First-principles data

Si$_{3}$N$_{4}$/GaN system (polar GaN orientations), N dangling bond (backed by two Si and one Ga) (charge 0; spin moment 1 μB; 1.2 Å into the amorphous Si3N4 from the interface at the Ga face (0001) of GaN; nearest its centre are N at 0.0 Å, Si at 1.7 Å and Si at 1.8 Å) in a stack | PBEsol on HSE06 geometries (remark: atoms' shifts narrowly missed their lab check; one small model of the interface; the carrier is trapped on other atoms nearby) | initial-state contribution to the defect-induced N 1s binding-energy shift ΔE$_{B}$ of an individual atom 2.8 Å from the defect center (algebraically higher of 2 distinct shifts at that distance) -0.04 eV | defect-induced N 1s XPS binding energy shift in the initial-state approximation, averaged over the 2 atoms forming the lower-valued of 2 sets located 2.9 Å from the center of the defect -0.14 eV | initial-state contribution to the defect-induced N 1s binding-energy shift ΔE$_{B}$ of an individual atom 2.9 Å from the defect center (algebraically higher of 2 distinct shifts at that distance) -0.07 eV | N 1s ΔBE due to the defect (initial state, single atom, r = 3.0 Å from the defect centre) -0.01 eV | Ga 2p ΔBE due to the defect (initial state, single atom, r = 3.0 Å from the defect centre) 0.00 eV | N 1s ΔBE due to the defect (initial state, single atom, r = 3.1 Å from the defect centre) -0.16 eV